Relaxed structures from a DFT study of these cases:
- C on O's site with added H near the interface of amorphous Al2O3 on amorphous InGaZn4O7
- C on O's site near the interface of amorphous Al2O3 on amorphous InGaZn4O7

They can include metastable forms and reference structures, such as a clean host or a free molecule. Learned potentials proposed many of the starting structures, and made any amorphous part.

A periodic cell (Al52CGa11HIn11O154Zn44, charge +5), relaxed in r2SCAN:
274
Lattice="11 0 0 0 11 0 0 0 25.5228" pbc="T T T"
Al 3.608 1.296 0.022
O 0.338 6.082 0.033
O 2.195 0.247 0.112
Zn 0.509 1.203 0.079
O 5.492 3.772 0.149
Zn 3.548 4.215 0.109
Al 10.619 4.51 0.317
O 8.585 7.777 0.267
Zn 10.58 7.875 0.36
Zn 5.16 8.778 0.449
Ga 6.639 0.504 0.494
In 7.542 5.84 0.62
O 7.011 9.737 0.657
O 3.271 8.756 0.761
O 3.128 5.703 1.256
Zn 8.672 2.217 1.37
O 6.036 7.236 1.45
O 3.978 1.858 1.68
O 10.449 1.446 1.796
O 7.763 3.879 1.963
O 6.88 1.321 2.141
O 10.852 4.402 2.124
Zn 1.371 5.814 2.096
In 5.728 3.14 2.221
In 7.718 8.453 2.196
O 0.75 7.65 2.312
Zn 4.523 6.477 2.36
Zn 2.378 8.779 2.51
O 8.533 6.47 2.599
Zn 10.706 10.762 2.705
Ga 3.08 0.887 2.962
O 1.717 10.584 3.042
Zn 0.406 2.673 3.087
O 9.549 9.239 3.187
O 4.968 4.834 3.313
Zn 10.151 7.328 3.293
In 8.998 4.598 3.478
O 3.864 7.88 3.606
Zn 6.428 0.512 3.816
O 2.207 2.328 3.828
O 4.44 10.928 3.813
O 7.029 9.512 3.852
O 2.037 5.481 4.278
Zn 5.168 9.09 4.335
O 5.327 2.398 4.495
In 3.469 3.852 4.609
H 0.482 8.326 4.599
O 10.378 0.26 4.684
O 10.283 3.302 4.673
Zn 5.914 5.701 4.789
Ga 8.796 10.04 4.785
O 9.922 6.221 4.98
Zn 2.776 7.154 5.008
Zn 1.19 10.628 5.029
O 7.611 4.596 5.112
O 1.216 8.546 5.186
O 7.748 0.53 5.37
Zn 4.376 0.865 5.543
In 0.476 4.848 5.556
Zn 9.539 1.702 5.795
O 6.834 7.074 5.77
O 4.754 4.66 6.069
Ga 8.377 6.106 6.074
In 6.488 3.148 6.197
O 5.288 9.653 6.201
O 2.582 0.228 6.255
O 1.95 3.652 6.549
C 9.517 9.149 6.583
O 3.072 7.875 6.833
Zn 6.721 10.894 6.935
Zn 1.746 1.766 7.039
O 5.43 1.452 7.125
O 10.639 9.65 7.061
Zn 6.119 8.154 7.208
O 9.032 8.167 7.199
Zn 3.629 9.76 7.189
O 8.25 2.395 7.272
In 1.009 8.002 7.334
O 10.858 1.606 7.408
O 0.735 5.966 7.377
O 8.696 5.471 7.764
Zn 4.651 4.895 7.949
O 6.283 4.019 8.331
Zn 9.758 2.918 8.403
Ga 1.823 4.176 8.363
O 6.895 9.597 8.425
Zn 0 0.204 8.644
O 5.397 6.846 8.55
Zn 3.463 7.112 8.599
Zn 4.216 1.405 8.666
Zn 10.273 5.844 8.734
Zn 7.023 2.309 8.84
O 2.552 2.414 8.886
Zn 7.157 5.62 8.938
O 3.97 10.463 8.944
O 3.148 5.222 9.114
O 0.139 4.075 9.225
O 1.952 8.131 9.301
In 8.483 8.733 9.521
O 9.601 10.45 9.709
O 10.25 7.351 9.941
O 5.737 1.436 10.01
Zn 5.707 10.276 10.048
O 8.64 2.291 10.132
O 1.196 0.136 10.155
O 7.527 7.02 10.307
Zn 5.592 7.3 10.5
In 2.821 9.761 10.611
Ga 0.925 7.412 10.728
Ga 8.568 0.544 10.855
In 2.157 1.871 10.97
Zn 0.316 4.429 11.247
O 4.666 8.851 11.162
O 7.34 10.214 11.175
Zn 3.402 5.182 11.27
Ga 5.38 2.541 11.44
O 6.557 4.002 11.366
Zn 10.877 10.229 11.45
Ga 8.318 3.591 11.462
O 1.567 5.867 11.454
O 3.704 3.285 11.552
O 9.483 4.987 11.642
O 3.463 0.41 11.765
Zn 8.844 6.918 11.806
O 1.192 8.86 11.827
O 4.904 6.205 11.987
O 0.623 2.738 12.086
O 9.71 0.489 12.273
O 9.425 8.636 12.516
Zn 6.375 5.351 12.891
O 8.384 2.611 13.026
Zn 4.7 7.944 13.012
Zn 7.813 9.639 13.048
O 5.643 1.606 13.097
Ga 10.179 2.054 13.225
Al 4.102 0.576 13.385
O 8.011 6.244 13.607
Zn 0.07 8.529 13.567
Zn 9.716 5.35 13.817
O 2.978 7.591 13.888
Zn 4.244 3.347 14.091
O 6.373 8.367 14.052
O 3.178 1.735 14.216
Ga 6.995 2.374 14.232
Zn 1.553 2.736 14.177
O 2.635 4.496 14.215
O 0.271 6.661 14.23
O 4.228 10.016 14.275
O 0.25 1.259 14.404
O 10.473 3.73 14.377
O 6.115 4.071 14.36
Al 2.085 6.168 14.378
O 7.198 10.699 14.572
O 1.193 9.645 14.705
Al 2.829 9.013 14.943
Al 7.554 7.344 15.005
Al 5.779 9.8 15.255
Al 0.328 10.974 15.526
O 7.748 1.893 15.824
O 9.097 7.784 15.829
O 9.667 10.415 15.925
Al 8.09 0.185 16.012
O 4.239 5.667 16.021
Al 10.711 3.76 16.128
Al 5.841 4.793 16.107
O 1.749 6.043 16.141
Al 0.069 6.769 16.093
O 4.531 3.228 16.175
O 6.71 6.4 16.186
O 1.451 3.233 16.27
Al 2.934 4.354 16.25
O 5.315 0.158 16.544
O 10.051 5.4 16.559
O 3.152 8.521 16.57
O 6.421 8.909 16.67
O 0.895 0.477 17.029
O 7.352 4.173 16.993
Al 9.702 8.988 16.991
Al 4.805 1.767 17.148
O 0.316 8.25 17.064
O 9.804 2.856 17.26
Al 3.463 6.424 17.49
Al 1.564 1.942 17.554
Al 7.913 2.54 17.58
Al 8.54 5.336 17.582
O 7.709 0.016 17.75
Al 6.379 7.446 17.796
Al 1.915 8.684 17.835
O 3.247 1.522 17.956
O 3.035 4.679 18.001
Al 6.059 10.235 17.993
O 6.127 2.348 18.227
O 5.01 6.488 18.444
O 7.761 6.598 18.548
O 2.409 7.222 18.641
O 9.443 9.428 18.688
O 1.046 2.894 18.945
O 2.196 10.046 18.872
O 8.751 1.897 19.134
Al 10.166 3.059 19.141
O 9.145 4.566 19.119
O 5.894 8.786 19.056
O 5.079 0.135 19.329
Al 8.914 0.133 19.272
Al 3.313 0.345 19.288
Al 2.455 4.124 19.55
Al 5.713 3.091 19.758
O 6.429 4.688 20.091
O 1.093 5.28 20.078
Al 5.155 5.913 20.12
O 0.688 8.388 20.145
Al 9.963 8.495 20.087
O 3.909 3.074 20.153
Al 8.149 5.614 20.178
O 10.658 0.233 20.299
Al 1.96 6.949 20.34
Al 1.169 10.119 20.437
O 9.286 6.99 20.497
Al 4.977 8.635 20.58
O 7.734 10.759 20.578
O 3.529 5.568 20.677
O 2.432 0.415 20.826
Al 6.092 0.322 20.879
O 10.488 3.041 20.983
O 3.249 8.327 20.988
O 5.895 2.048 21.177
O 5.762 7.153 21.26
Al 0.501 4.398 21.456
Al 10.708 1.43 21.679
O 9.518 9.161 21.697
O 5.254 9.971 21.668
Al 4.261 2.588 21.882
O 8.342 5.527 22.047
O 2.101 3.757 22.071
O 1.77 6.624 22.174
Al 9.014 7.266 22.237
Al 8.388 10.464 22.253
O 1 9.949 22.375
O 9.204 1.113 22.531
Al 3.21 5.302 22.505
Al 2.342 0.276 22.601
Al 2.817 8.135 22.72
O 3.945 1.124 22.831
O 4.654 4.074 22.834
O 6.81 0.296 23.005
O 1.027 1.538 22.973
O 10.757 4.804 23.028
Al 5.934 7.243 23.133
O 7.625 7.883 23.082
Al 8.927 4.539 23.336
O 4.107 6.883 23.307
O 7.508 3.365 23.395
O 10.398 7.47 23.379
Al 10.6 9.294 23.384
Al 5.059 10.537 23.398
Al 7.859 1.65 23.532
O 3.242 9.827 23.538
Al 1.572 3.212 23.77
Al 0.79 6.336 23.762
O 8.954 9.942 23.929
Al 6.001 4.189 23.998
O 2.27 5.085 24.126
O 5.771 8.877 24.134
O 6.417 5.871 24.262
O 1.865 7.857 24.268
Al 7.718 8.874 24.599
O 2.932 2.667 24.768
O 5.04 0.355 25.116
O 0.318 3.082 25.092
O 9.019 4.729 25.115
Al 2.117 9.518 25.067
O 0.284 9.584 25.12
Zn 3.201 6.797 25.18
O 8.003 1.453 25.26

A periodic cell (Al52CGa11HIn11O154Zn44, charge +5), relaxed in r2SCAN:
274
Lattice="11 0 0 0 11 0 0 0 25.5228" pbc="T T T"
Zn 0.494 1.158 0.007
Al 3.618 1.286 0.008
O 0.316 6.062 0.016
O 2.205 0.242 0.116
O 5.506 3.804 0.126
Zn 3.544 4.23 0.087
O 8.605 7.729 0.232
Al 10.594 4.482 0.274
Zn 10.586 7.887 0.424
Zn 5.173 8.78 0.432
Ga 6.657 0.45 0.489
In 7.5 5.806 0.608
O 3.281 8.765 0.72
O 7.045 9.693 0.672
O 3.104 5.716 1.224
Zn 8.697 2.155 1.385
O 5.987 7.238 1.383
O 3.996 1.844 1.669
O 10.486 1.434 1.778
O 7.802 3.765 2.009
Zn 1.304 5.855 1.96
O 6.872 1.246 2.147
In 5.756 3.121 2.147
O 10.855 4.391 2.082
O 0.729 7.695 2.222
In 7.789 8.349 2.166
Zn 4.503 6.485 2.316
Zn 2.367 8.782 2.436
O 8.3 6.371 2.584
Zn 10.759 10.775 2.685
Ga 3.053 0.902 2.946
Zn 0.429 2.693 3.041
O 9.553 9.276 3.099
O 1.728 10.569 3.066
O 4.961 4.808 3.228
In 9.067 4.663 3.413
O 3.84 7.902 3.547
O 2.22 2.357 3.796
Zn 10.667 7.752 3.833
O 4.44 10.989 3.825
Zn 6.331 0.692 3.875
O 7.053 9.168 3.974
O 2.048 5.473 4.268
Zn 5.073 9.174 4.263
O 5.343 2.427 4.507
O 10.29 3.291 4.648
In 3.484 3.879 4.58
Zn 5.968 5.63 4.644
Ga 8.723 10.109 4.597
O 10.332 0.198 4.727
O 9.961 6.214 4.922
Zn 2.69 7.22 4.917
H 7.017 7.975 4.954
O 7.652 4.651 5.142
Zn 1.124 10.391 5.05
O 1.034 8.396 5.15
O 7.668 0.494 5.312
In 0.514 4.794 5.525
Zn 4.294 0.901 5.579
O 6.841 7.186 5.602
Zn 9.591 1.696 5.809
O 4.82 4.703 6.014
Ga 8.431 6.151 5.973
O 8.96 8.909 6.149
O 2.533 0.174 6.22
In 6.518 3.161 6.192
O 5.253 9.654 6.162
O 1.977 3.584 6.534
O 3.159 7.832 6.79
Zn 6.671 10.889 6.932
O 5.414 1.482 7.111
Zn 1.721 1.7 7.055
O 8.295 2.419 7.245
In 1.093 7.904 7.215
Zn 5.974 8.2 7.25
Zn 3.587 9.75 7.183
C 9.556 9.035 7.255
O 10.742 9.594 7.292
O 0.725 5.877 7.366
O 10.852 1.483 7.452
O 8.631 6.138 7.762
Zn 4.694 4.899 7.901
Ga 1.828 4.141 8.345
O 6.392 4.093 8.275
O 6.832 9.611 8.43
Zn 9.814 2.74 8.505
O 5.402 6.847 8.527
Zn 3.459 7.085 8.608
Zn 10.998 0.091 8.743
Zn 4.197 1.402 8.674
Zn 10.264 5.777 8.722
Zn 7.041 2.35 8.84
O 2.515 2.381 8.895
O 3.95 10.459 8.93
Zn 7.156 5.692 8.967
O 3.185 5.178 9.059
O 0.119 4.042 9.207
O 1.942 8.106 9.246
In 8.581 8.625 9.226
O 9.532 10.403 9.817
O 5.718 1.495 9.959
O 10.265 7.251 9.99
O 8.637 2.276 10.139
Zn 5.699 10.292 10.076
O 1.175 0.121 10.239
O 7.539 7.104 10.301
Zn 5.626 7.35 10.511
In 2.798 9.755 10.609
Ga 0.956 7.381 10.702
Ga 8.523 0.527 10.925
In 2.159 1.857 11.004
O 4.628 8.841 11.151
O 6.564 4.009 11.34
Zn 0.319 4.429 11.251
Zn 3.439 5.176 11.265
O 7.165 10.415 11.346
Ga 5.387 2.542 11.434
O 1.609 5.832 11.404
O 3.71 3.284 11.545
Ga 8.325 3.597 11.462
Zn 10.796 10.147 11.499
O 9.486 4.992 11.624
O 3.515 0.409 11.732
Zn 8.888 6.977 11.76
O 1.198 8.818 11.815
O 4.931 6.212 11.967
O 0.626 2.746 12.097
O 9.715 0.505 12.306
O 9.438 8.675 12.549
Zn 6.401 5.361 12.879
O 8.384 2.632 13.03
Zn 4.702 7.945 13.008
O 5.637 1.641 13.107
Zn 7.789 9.649 13.055
Ga 10.177 2.061 13.237
Al 4.118 0.576 13.367
O 8.028 6.272 13.579
Zn 0.088 8.518 13.585
Zn 9.718 5.367 13.794
O 2.987 7.596 13.89
Zn 4.25 3.337 14.073
O 6.369 8.369 14.052
O 3.162 1.73 14.171
Ga 7 2.387 14.237
Zn 1.551 2.75 14.173
O 2.645 4.497 14.22
O 0.291 6.655 14.236
O 4.233 10.023 14.266
O 0.235 1.296 14.447
O 10.472 3.753 14.371
O 6.122 4.087 14.352
Al 2.108 6.17 14.396
O 7.188 10.706 14.592
O 1.203 9.666 14.693
Al 2.835 9.028 14.935
Al 7.562 7.349 14.992
Al 5.776 9.802 15.258
Al 0.329 10.981 15.53
O 7.753 1.899 15.825
O 9.101 7.783 15.825
O 9.669 10.418 15.925
Al 8.094 0.189 16.014
O 4.245 5.659 16.018
Al 10.712 3.76 16.122
Al 5.851 4.801 16.092
Al 0.082 6.765 16.097
O 4.532 3.212 16.154
Al 2.95 4.334 16.247
O 1.766 6.05 16.155
O 6.716 6.404 16.172
O 1.453 3.233 16.27
O 5.304 0.153 16.548
O 10.063 5.402 16.568
O 3.156 8.537 16.561
O 6.418 8.907 16.67
O 0.899 0.467 17.038
O 7.355 4.177 16.985
Al 9.706 8.988 16.983
Al 4.806 1.764 17.144
O 0.322 8.255 17.054
O 9.806 2.857 17.257
Al 3.455 6.411 17.482
Al 1.561 1.94 17.552
Al 7.915 2.547 17.577
Al 8.544 5.339 17.576
O 7.706 0.015 17.75
Al 6.375 7.445 17.787
Al 1.922 8.687 17.826
O 3.246 1.526 17.953
O 3.043 4.665 17.998
Al 6.057 10.232 17.988
O 6.127 2.353 18.22
O 5.005 6.487 18.432
O 7.756 6.596 18.541
O 2.408 7.22 18.63
O 9.444 9.427 18.68
O 1.044 2.89 18.944
O 2.206 10.041 18.871
O 8.752 1.894 19.129
Al 10.165 3.057 19.136
O 9.14 4.562 19.114
O 5.89 8.784 19.051
O 5.082 0.137 19.324
Al 8.912 0.129 19.264
Al 3.315 0.347 19.281
Al 2.451 4.117 19.546
Al 5.709 3.089 19.752
O 3.904 3.066 20.149
O 6.422 4.686 20.084
O 1.087 5.276 20.07
Al 5.148 5.911 20.107
O 0.687 8.383 20.132
Al 9.963 8.494 20.078
Al 8.142 5.613 20.166
O 10.663 0.228 20.297
Al 1.953 6.945 20.327
Al 1.174 10.112 20.429
O 9.285 6.987 20.485
Al 4.969 8.634 20.569
O 7.737 10.756 20.574
O 3.523 5.563 20.666
O 2.435 0.416 20.82
Al 6.095 0.319 20.872
O 10.484 3.036 20.981
O 3.243 8.325 20.976
O 5.893 2.044 21.17
O 5.754 7.151 21.246
Al 0.493 4.397 21.451
Al 10.709 1.424 21.674
O 9.524 9.161 21.689
O 5.251 9.969 21.658
Al 4.26 2.578 21.873
O 8.337 5.521 22.031
O 2.091 3.749 22.061
O 1.765 6.62 22.163
Al 9.016 7.258 22.223
Al 8.389 10.454 22.249
O 1.016 9.924 22.365
O 9.21 1.103 22.535
Al 3.201 5.3 22.491
Al 2.35 0.265 22.59
Al 2.799 8.138 22.704
O 3.947 1.121 22.834
O 4.644 4.069 22.819
O 6.811 0.291 22.996
O 1.031 1.517 22.975
O 10.744 4.804 23.021
Al 5.934 7.247 23.112
O 7.626 7.883 23.056
Al 8.915 4.531 23.319
O 4.103 6.889 23.293
O 7.501 3.349 23.372
O 10.398 7.465 23.361
Al 10.601 9.282 23.376
Al 5.069 10.527 23.39
Al 7.861 1.638 23.533
O 3.246 9.823 23.527
Al 1.579 3.202 23.762
Al 0.782 6.336 23.755
O 8.954 9.931 23.925
Al 6.003 4.189 23.959
O 2.264 5.078 24.113
O 5.784 8.88 24.119
O 6.42 5.868 24.221
O 1.855 7.854 24.26
Al 7.734 8.844 24.591
O 2.941 2.666 24.768
Al 2.118 9.52 25.045
O 5.053 0.339 25.113
O 0.309 3.058 25.064
O 8.989 4.698 25.101
O 0.286 9.604 25.105
Zn 3.23 6.815 25.151
O 7.997 1.437 25.263

A periodic cell (Al52CGa11HIn11O154Zn44, charge +4, net moment 1 μB), relaxed in r2SCAN:
274
Lattice="11 0 0 0 11 0 0 0 25.5228" pbc="T T T"
Al 3.624 1.293 0.01
O 0.335 6.072 0.005
O 2.204 0.248 0.081
Zn 0.508 1.189 0.064
O 5.491 3.784 0.142
Zn 3.537 4.222 0.127
O 8.605 7.764 0.215
Al 10.623 4.499 0.291
Zn 10.586 7.861 0.446
Ga 6.648 0.468 0.515
Zn 5.187 8.735 0.466
In 7.552 5.814 0.626
O 3.282 8.761 0.712
O 7.032 9.705 0.706
O 3.095 5.712 1.256
Zn 8.674 2.212 1.387
O 6.026 7.196 1.417
O 3.991 1.848 1.67
O 10.46 1.45 1.786
O 7.776 3.847 1.993
O 10.862 4.389 2.088
Zn 1.315 5.841 2.09
O 6.876 1.284 2.158
In 5.742 3.152 2.208
O 0.672 7.695 2.236
In 7.824 8.367 2.179
Zn 4.511 6.481 2.356
Zn 2.313 8.776 2.407
O 8.563 6.452 2.508
Zn 10.729 10.815 2.74
Ga 3.061 0.909 2.955
O 1.725 10.577 3.038
Zn 0.429 2.711 3.063
O 4.958 4.837 3.31
O 9.478 9.345 3.278
In 9.048 4.699 3.447
O 3.721 7.875 3.534
O 2.22 2.355 3.807
Zn 10.579 7.707 3.832
O 4.448 10.98 3.816
Zn 6.363 0.651 3.874
O 6.829 8.981 3.926
O 1.976 5.479 4.234
Zn 4.892 9.142 4.326
O 5.368 2.402 4.498
O 10.297 3.337 4.642
In 3.445 3.901 4.614
H 6.983 8.273 4.615
O 10.487 0.346 4.753
Zn 5.93 5.688 4.781
Zn 2.58 7.228 4.935
Ga 9.02 10.158 4.923
O 9.916 6.225 5.001
Zn 1.23 10.402 5.037
O 7.631 4.614 5.106
O 0.95 8.425 5.165
O 7.671 0.363 5.28
Zn 4.32 0.926 5.571
In 0.477 4.845 5.581
Zn 9.674 1.824 5.824
O 6.872 7.099 5.758
O 4.781 4.657 6.067
Ga 8.395 6.086 6.097
O 2.576 0.199 6.236
In 6.511 3.165 6.195
O 5.242 9.613 6.188
O 1.985 3.641 6.537
C 9.58 9.208 6.667
O 3.076 7.855 6.785
Zn 6.674 10.84 6.914
Zn 1.768 1.75 7.027
O 5.455 1.441 7.121
O 8.279 2.356 7.213
Zn 6.063 8.128 7.221
O 9.06 8.209 7.226
Zn 3.596 9.739 7.205
O 10.674 9.698 7.199
In 1.01 7.971 7.272
O 0.754 5.916 7.422
O 10.893 1.647 7.455
O 8.696 5.479 7.794
Zn 4.658 4.859 7.956
O 6.308 3.991 8.325
Zn 9.754 2.918 8.437
Ga 1.814 4.174 8.361
O 6.872 9.575 8.422
O 5.389 6.814 8.545
Zn 3.438 7.079 8.555
Zn 0.009 0.206 8.665
Zn 4.223 1.399 8.661
Zn 7.033 2.262 8.803
Zn 10.282 5.835 8.768
O 2.565 2.412 8.89
O 3.967 10.46 8.944
Zn 7.155 5.596 8.975
O 3.159 5.2 9.126
O 0.145 4.064 9.264
O 1.947 8.116 9.284
In 8.476 8.727 9.515
O 9.59 10.449 9.724
O 5.743 1.426 10.006
O 10.232 7.329 9.996
O 8.631 2.284 10.12
Zn 5.701 10.268 10.053
O 1.195 0.137 10.177
O 7.515 7.019 10.319
Zn 5.575 7.298 10.488
In 2.815 9.752 10.606
Ga 0.939 7.402 10.722
Ga 8.558 0.539 10.864
In 2.166 1.872 10.968
O 4.662 8.849 11.167
O 7.327 10.213 11.187
Zn 0.337 4.426 11.266
Zn 3.411 5.178 11.253
Ga 5.393 2.536 11.431
Ga 8.325 3.591 11.45
O 6.563 4.004 11.355
O 1.582 5.871 11.491
Zn 10.866 10.219 11.452
O 3.721 3.283 11.595
O 9.495 4.978 11.659
O 3.466 0.403 11.768
Zn 8.868 6.926 11.79
O 1.191 8.852 11.828
O 4.906 6.201 11.988
O 0.646 2.735 12.118
O 9.71 0.496 12.276
O 9.425 8.643 12.538
Zn 6.389 5.356 12.876
O 8.383 2.613 13.019
Zn 4.7 7.938 13.004
Zn 7.807 9.63 13.048
O 5.648 1.602 13.097
Ga 10.179 2.056 13.228
Al 4.106 0.572 13.384
O 8.016 6.247 13.604
Zn 0.081 8.527 13.562
Zn 9.717 5.347 13.798
O 2.98 7.589 13.891
Zn 4.242 3.35 14.043
O 6.369 8.36 14.058
O 3.188 1.726 14.231
Ga 6.996 2.378 14.226
Zn 1.559 2.721 14.166
O 2.634 4.491 14.225
O 0.27 6.658 14.233
O 6.116 4.072 14.349
O 4.23 10.013 14.279
O 0.237 1.262 14.422
O 10.465 3.731 14.379
Al 2.081 6.164 14.365
O 7.197 10.69 14.575
O 1.199 9.645 14.711
Al 2.833 9.01 14.943
Al 7.557 7.337 14.999
Al 5.78 9.791 15.253
Al 0.329 10.969 15.53
O 7.75 1.889 15.818
O 9.093 7.776 15.837
O 9.668 10.409 15.927
Al 8.092 0.18 16.008
O 4.246 5.665 16.014
Al 10.714 3.755 16.125
Al 5.842 4.787 16.092
O 1.758 6.048 16.136
Al 0.074 6.764 16.091
O 4.539 3.225 16.161
Al 2.944 4.345 16.233
O 6.714 6.394 16.184
O 1.454 3.228 16.266
O 5.316 0.151 16.545
O 10.061 5.396 16.567
O 3.156 8.517 16.572
O 6.418 8.904 16.672
O 0.895 0.471 17.034
O 7.355 4.167 16.983
Al 9.702 8.982 16.989
Al 4.807 1.765 17.133
O 0.317 8.247 17.062
O 9.807 2.85 17.256
Al 1.568 1.939 17.548
Al 3.456 6.42 17.474
Al 7.915 2.537 17.572
Al 8.54 5.334 17.574
O 7.711 0.012 17.747
Al 6.377 7.441 17.79
Al 1.916 8.679 17.833
O 3.251 1.516 17.948
O 3.037 4.672 17.988
Al 6.062 10.232 17.992
O 6.128 2.342 18.217
O 5.003 6.49 18.436
O 7.757 6.59 18.544
O 2.404 7.213 18.633
O 9.446 9.426 18.685
O 1.049 2.889 18.939
O 2.201 10.041 18.869
O 8.751 1.893 19.128
Al 10.168 3.054 19.135
O 9.144 4.56 19.112
O 5.903 8.781 19.055
O 5.083 0.127 19.332
Al 8.916 0.13 19.267
Al 3.318 0.341 19.282
Al 2.457 4.121 19.54
Al 5.712 3.083 19.747
O 3.908 3.066 20.143
O 6.427 4.681 20.077
O 1.092 5.273 20.069
Al 5.154 5.908 20.108
O 0.692 8.385 20.14
Al 9.967 8.494 20.083
Al 8.148 5.61 20.168
O 10.662 0.233 20.293
Al 1.962 6.942 20.332
Al 1.171 10.116 20.436
O 9.286 6.987 20.483
Al 4.984 8.628 20.575
O 7.738 10.76 20.573
O 3.53 5.56 20.665
O 2.438 0.411 20.819
Al 6.096 0.318 20.887
O 10.492 3.034 20.974
O 3.255 8.32 20.976
O 5.895 2.046 21.167
O 5.764 7.142 21.25
Al 0.504 4.391 21.451
Al 10.713 1.425 21.678
O 9.521 9.163 21.686
O 5.263 9.959 21.669
Al 4.263 2.586 21.874
O 8.341 5.521 22.032
O 2.106 3.751 22.061
O 1.778 6.615 22.161
Al 9.015 7.262 22.223
Al 8.394 10.46 22.247
O 1 9.95 22.371
O 9.209 1.111 22.534
Al 3.214 5.298 22.498
Al 2.35 0.272 22.594
Al 2.827 8.125 22.708
O 3.952 1.122 22.826
O 4.659 4.072 22.82
O 6.813 0.295 22.992
O 1.038 1.536 22.962
O 10.752 4.802 23.013
Al 5.944 7.235 23.126
O 7.625 7.892 23.053
Al 8.921 4.532 23.325
O 4.116 6.881 23.3
O 10.402 7.465 23.346
O 7.504 3.351 23.387
Al 10.602 9.282 23.392
Al 5.07 10.525 23.401
Al 7.864 1.639 23.544
O 3.252 9.82 23.516
Al 1.589 3.208 23.765
Al 0.785 6.338 23.752
O 8.953 9.941 23.922
Al 6.002 4.187 23.99
O 2.275 5.08 24.113
O 5.79 8.877 24.143
O 6.441 5.863 24.236
O 1.864 7.855 24.244
Al 7.725 8.862 24.591
O 2.953 2.671 24.762
Al 2.119 9.518 25.036
O 5.058 0.349 25.111
O 0.328 3.07 25.072
O 9.017 4.698 25.101
O 0.288 9.578 25.113
Zn 3.194 6.8 25.178
O 7.996 1.437 25.273
